Computed values

Task: estimate the ωB97M-V/SMD//B3LYP-D4 result for the cleavage of the Si–Br bond by water, assisted by HF, in the Si(SiH₃)₃–Br cluster model of halogen-etched silicon in aqueous solution (explicit solvation by 3 further H2O, 1 mol dm⁻³ etchant, by an associative mechanism) (remark: this method missed its lab check; the change with temperature is unreliable; rough, as its top isn't a saddle).
Answer: ΔG‡ at 80 °C (maximum rise in G from the reactants or any prior on- or off-path minimum) 48.8 kJ mol⁻¹ and per-bond log10 TST rate (rate in s⁻¹) for 1 M etchant at T = 80 °C 5.6

Task: estimate the ωB97M-V/SMD//B3LYP-D4 result for the aqueous cleavage of the Si-O bond of Si(CH3)(OH)2-OSiH3 (a cluster model of a low-k organosilicate) by H3PO4 with H3O⁺ (3 further explicit waters, etchant at 1 mol/L, its parts already together, associative path) (remark: this method missed its lab check; the change with temperature is unreliable).
Answer: Gibbs energy of activation at 80 °C taken as the largest increase from the reactants or any preceding minimum 86.9 kJ mol⁻¹, per-bond log10 TST rate (rate in s⁻¹) for 1 M preassociated etchant at T = 80 °C 0.0, Gibbs energy of activation at 160 °C taken as the largest increase from the reactants or any preceding minimum 103.8 kJ mol⁻¹ and per-bond log10 TST rate (rate in s⁻¹) for 1 M preassociated etchant at T = 160 °C 0.4

Q: What does ωB97M-V/SMD//B3LYP-D4 give for Ge–Si bond cleavage in GeH(GeH₃)₂-SiH₃ (a cluster model of SiGe) by HF₂⁻ in aqueous solution (3 extra explicit H2O, [etchant] = 1 M, direct route, no adduct) (remark: this method missed its lab check; the change with temperature is unreliable; ωB97M-V's barriers for Ge and SiGe are far above those from measured etch rates)?
A: The Gibbs energy of activation at 80 °C taken as the largest increase from the reactants or any preceding minimum is 187.6 kJ mol⁻¹ and the per-bond log10 TST rate (rate in s⁻¹) for 1 M etchant at T = 80 °C is -14.9.

Task: estimate the ωB97M-V/SMD//B3LYP-D4 result for the aqueous oxidation of the Si-Si bond of Si(OH)F-Si on an edge of a ten-atom cage cut from silicon and capped with H, as on a (100) face (a cluster model of silicon) by H2O2 (3 further explicit waters, etchant at 1 mol/L, multistep oxidation) (remark: this method missed its lab check; the change with temperature is unreliable).
Answer: Gibbs energy of activation at 80 °C taken as the largest increase from the reactants or any preceding minimum 81.3 kJ mol⁻¹ and per-bond log10 TST rate (rate in s⁻¹) for 1 M etchant at T = 80 °C 0.8